First-principles data

Calculations on Hf at the bcc Mo Σ3(110) twist grain boundary (ground-state solute position, one solute per 0.84 nm² of boundary) with r²SCAN yield a solute-to-nearest-Mo distance for the Hf solute of 2.79 angstrom, a q_Bader of the Hf solute of 1.19 e and an atomic volume of the Hf solute (Voronoi) of 16.9 Å^3. Calculations on an ordered alloy with La on 1 of 16 Cu sites in Cu (Fm-3m) (neutral Cu15La cell of symmetry Im-3m, in tension along [110], other stresses relaxed) with r²SCAN yield a dilatation at 1% applied strain in tension of 0.1 %, a dilatation at 2.5% applied strain in tension of 0.3 %, a dilatation at 3.8% applied strain in tension of 0.5 %, a dilatation at 4.4% applied strain in tension of 0.5 %, a dilatation at 5% applied strain in tension of 0.5 % and a dilatation at 5.6% applied strain in tension of 0.6 %. With r²SCAN, we obtain for interstitially incorporated Sb in amorphous TiB2 (starting positions at the largest voids, after relaxation, mean over sites) (remark: a learned potential made the glass) a net Bader charge on Sb at the saddle point of the lowest-barrier jump of -0.26 e, a Sb Bader volume in the transition state for the lowest-barrier migration hop of 21.3 Å^3, a magnetic moment on Sb at the transition state for the lowest-energy-barrier hop of 0 μB and a nearest-neighbour distance of Sb at the saddle point of the lowest-barrier hop of 2.22 angstrom. Calculations on cerium-doped Hf0.5Zr0.5O2 in the polar Pca2_1 phase, Ce on 12.5% of cation sites ((001) thin film, in-plane biaxial strain +2%, one Hf14Zr14Ce4O64 quasirandom supercell, homogeneous ferroelectric switching along the polar/spacer layer-exchange path) with HSE06 on r2SCAN+rVV10 geometries (remark: not checked against measurements; the path passes a structure below both polar states; may be too low, as this method's own top may lie elsewhere) yield a transition-state energy for polarization switching, relative to the initial polar state of 5.1 meV per formula unit. With HSE06//r2SCAN+rVV10, we obtain for the reaction 1/2 Cl2(g) → Cl(surface) on initially bare GaAs(110), after adsorbing 17.7 Cl per nm² (1.35 nm² cell) (remark: r2SCAN+rVV10 missed its lab check on metals; a rebuilt layer, which a real surface needn't reach) an average ΔE of reaction over the coverage range from 13.3 per nm² to the present coverage of -0.80 eV. Calculations on substitutional Sb on the Hf site (Sb_Hf) in ZrHfO4 (Pc) (M_tot = 0 μ_B at q = +1, M_tot = 1 μ_B at q = 0) with DD-r2SCAN (remark: one charge is never the lowest (negative U)) yield an offset ΔQ of the potential energy curve minima for charge states +1 and 0 of 2.97 amu^½ Å and a largest single-atom relaxation between charge states +1 and 0 of 0.37 angstrom. With G0W0@ωB97X-D3(BJ)//ωB97X-D3(BJ), we obtain for gaseous HfCl2(OiPr) (name: dichloro(isopropoxo)hafnium) (remark: not checked against measurements) an E_B of occupied level 7 (numbered from the HOMO, degenerate levels grouped) of 13.5 eV, an E_B of occupied level 8 (numbered from the HOMO, degenerate levels grouped) of 14.2 eV, an E_B of occupied level 9 (numbered from the HOMO, degenerate levels grouped) of 14.3 eV, an E_B of occupied level 10 (numbered from the HOMO, degenerate levels grouped) of 15.4 eV, an E_B of occupied level 11 (numbered from the HOMO, degenerate levels grouped) of 16.0 eV and an E_B of occupied level 12 (numbered from the HOMO, degenerate levels grouped) of 16.9 eV. Calculations on the Ge–Si bond-breaking reaction in the etching of SiGe by aqueous OH⁻ with N(CH3)4⁺, modeled by the GeH3-SiH3 cluster (with 3 extra waters treated explicitly, 1 mol L⁻¹ preassembled etchant, direct pathway involving no adduct) with r2SCAN-D4/SMD//B3LYP-D4 (remark: this method missed its lab check; ωB97M-V's barriers for Ge and SiGe are far above those from measured etch rates) yield a Gibbs free energy of activation ΔG‡ at 25 °C for the greatest climb from the reactants or any previously reached minimum of 109.9 kJ mol⁻¹ and a log10 of the Eyring rate constant per bond (s⁻¹) at 25 °C and 1 M preassociated etchant of -6.5. With PBEsol on rescaled r2SCAN geometries, we obtain for B bound to the C vacancy in AlTa2C (P63/mmc) (boron with 6 Ta in its first coordination shell) (remark: not checked against measurements; the lowest interstitial has a host atom off its site, which may take a high barrier to reach; in the undisturbed crystal it would dissolve less, bind to vacancies more strongly and perhaps move faster) an E_b of interstitial B to the vacancy (no ZPE, E_b > 0 for attraction) of 3.22 eV and a trapping energy of interstitial boron at the vacancy (positive if trapping is favourable, including r2SCAN zero-point energy) of 3.22 eV. With r²SCAN, we obtain for a Ga atom (neighbours O at 1.79, 1.84 and 1.91 Å; H at 1.61 Å; nearest metal Ga at 2.82 Å; 1.61 Å from the defect) at an O vacancy holding one H (charge +1; as H on metal; the missing O was bonded to 1 In and 2 Ga; nearest metals Ga at 1.9 Å, In at 2.1 Å, Ga at 2.4 Å, Zn at 2.8 Å and In at 3.6 Å) in amorphous InGaZnO_x (In/Ga/Zn molar ratio 1/2/1) (remark: not checked against measurements; a learned potential made the glass; without the cell's charged background, about 0.2 eV higher per unit of positive charge; with the core hole its sign may differ) an initial-state contribution to the Ga 1s binding energy shift from the average over Ga atoms in the defect-free film of 0.62 eV and a ΔE_B(Ga 1s, initial state) with respect to the same site in the defect-free cell of 0.40 eV. With PBEsol on r2SCAN+rVV10 geometries, we obtain for a (111) superlattice of perovskite BaTiO3 and CaTiO3 (3 and 1 cation planes in turn, stress-free, space group P1, pseudocubic axes a ≤ b ≤ c) (remark: not checked against measurements) an average a-axis dynamical effective charge of barium of 2.74 e, a bb component of the Born effective charge tensor averaged over Ba sites of 2.74 e, an avg. Ba Born effective charge (BEC, cc component) of 2.85 e, an average a-axis dynamical effective charge of calcium of 2.54 e, a bb component of the Born effective charge tensor averaged over Ca sites of 2.56 e and an avg. Ca Born effective charge (BEC, cc component) of 2.61 e. Calculations on ReAl6 (Cmcm) (at stoichiometry) with RPBE + transition-state theory with r2SCAN vibrations (remark: the same calculation in r2SCAN missed its lab check on diffusion in compounds; a lower path may exist) yield an E_a of the net-transport (non-tracer) diffusivity of Re along b at 300 °C of 3.98 eV, a log10 D_Re (cm²/s) at 100 °C, ∥ b, net transport, not tracer of -52.4, a log10 D_Re (cm²/s) at 300 °C, ∥ b, net transport, not tracer of -33.6 and a log10 D_Re (cm²/s) at 400 °C, ∥ b, net transport, not tracer of -28.4. With optB88-vdW on rev-vdW-DF2 geometries, we obtain for an ordered monolayer of the phosphonic acid C6H2F5O3P (R-PO(OH)2 → RPO3H* + H*, R = pentafluorophenyl, H* on a surface anion) on bare monoclinic HfO2(001) (remark: this kind of calculation missed its lab check; at one density or more, protons moved, so the layer isn't quite the equation's product; at one density or more, includes a rearrangement of the surface; at one density or more, the reference surface relaxed to a lower form) an energetically most favorable coverage on a per-molecule basis (out of 1.9, 2.53 and 3.79) of 1.90 molecules/nm². Calculations on Ag on Ge's site at the 90° Shockley partial in Ge (Fd-3m) (Burgers vector 1/6⟨112⟩, line along ⟨110⟩, glide plane (111), core structure: glide set, with the single-period reconstruction, one defect per 16.1 Å of line) with dielectric-dependent r2SCAN hybrid on r2SCAN geometries (remark: the same calculation in r2SCAN missed its lab check in Si; an electronic state is unsure) yield a segregation energy to the dislocation for charge state -1, sign chosen so that positive means attraction of 1.42 eV. Calculations on the Ru(0001)/β-Si3N4(0001) CSL heterointerface containing Nb (1 solute per 1.58 nm², 25:3 surface unit cell match, twist angle 30°, Si3N4 strain 2.6% and 2.6%) with RPBE (remark: not checked against measurements; an idealized interface, with no sites tried inside the Si3N4) yield an E_seg at the most favorable segregation site, relative to a substitutional site in bulk Ru (negative if bound) of -1.05 eV. Calculations on Mo(C6H6)2 adsorbed on the Mo/N-terminated (001) surface of β-Mo2N with rev-vdW-DF2 (remark: this method missed its lab check on binding energies; an adsorbed state has a lower form, perhaps behind a barrier) yield a harmonic-oscillator adsorption free energy at 10 Pa, 300 °C of -0.17 eV and a harmonic-oscillator adsorption free energy at 10 Pa, 400 °C of 0.10 eV. With HSE06, we obtain for substitutional Si on the Mg site (Si_Mg) in CdMg3Te4 (P-43m) (alloy with an ordered atomic arrangement) (remark: a further charge may be stable) a highest stable charge state of 2 e and a lowest stable charge state q of 0.00 e. Calculations on defect complex of an oxygen vacancy and an added hydrogen atom near the a-HfO2/a-SiO2 heterointerface (2.0 Å into the a-HfO2 from interface 1) with HSE06 (remark: one site in one model; shallow levels aren't counted; the passivant doesn't stay bonded at the defect; a nearby site is lower; a lower state of another sort isn't counted; includes a wider rearrangement of the stack) yield a thermodynamically stable charge state with E_F at the valence band maximum of amorphous HfO2 of 3 e and a q at E_F = E_CBM of amorphous HfO2 of -3 e. Calculations on the gas-phase reaction WOFI3 + HI → WOI4 + HF with PW6B95-D3(BJ)//ωB97X-D3(BJ) (remark: the same calculation in ωB97M-V missed its lab check on transition metals' reaction enthalpies) yield an enthalpy of reaction at 298 K of 15.0 kJ mol⁻¹. With r2SCAN ΔSCF on HSE06 geometries, we obtain for a Ga atom (bonded to 3 O at 1.82 to 1.96 Å and 1 N at 1.91 Å; bonded to the added N; 4.1 Å into the amorphous InGaZnO4 from the interface) at an O vacancy with added N (charge +1; 2.2 Å into the amorphous InGaZnO4 from the interface) in a stack of a-SiO2 on a-InGaZnO4 (model 2) (remark: atoms' shifts narrowly missed their lab check; one small model of the interface; includes a wider rearrangement of the stack; atoms move off their sites) a Ga 2p core-level shift (CLS) referenced to the same atom in the defect-free cell of 0.39 eV. Calculations on substitutional Co on the Al site (Co_Al) in AlGaSb2 (P-4m2) (alloy with an ordered atomic arrangement) with DD-RSH-CAM (remark: a further charge may be stable; this method missed its lab check) yield a highest stable charge state of 0.00 e and a lowest stable charge state q of -1 e. Calculations on AlH(CH3)2(ads) → AlH(CH3)(ads) + CH3(ads) on the Al-terminated (110) surface of Al3Ta at a N(CH3)2 precoverage of 3.6 nm⁻² (simulation cell of 1.4 nm² in the surface plane) with RPBE//rev-vdW-DF2 (remark: an adsorbed state may be short-lived; the layer rearranges into a higher form than its reference, and a lower one may exist; only an estimate, as no saddle converged) yield an activation barrier for the back reaction starting from separately adsorbed products of 0.85 eV. Calculations on Nb migration by the vacancy mechanism in RhAl (Pm-3m) (on Rh's site, paired with a vacancy of Rh) with RPBE on r2SCAN geometries (remark: not checked against measurements; an upper bound; activation energies built on it missed their lab check) yield a 3D migration barrier of 3.22 eV and a highest saddle-point energy for solute jumps, relative to the most stable solute–vacancy pair of 2.47 eV. With rev-vdW-DF2, we obtain for subsurface F interstitial at the Al-terminated θ-CuAl2(001) surface (areal fluorine concentration 1.4 nm⁻², lowest-energy configuration with the atom in the first 2.15 Å below the surface) a maximum displacement of the host atoms of 0.39 angstrom and a lattice distortion energy of the host of 0.88 eV.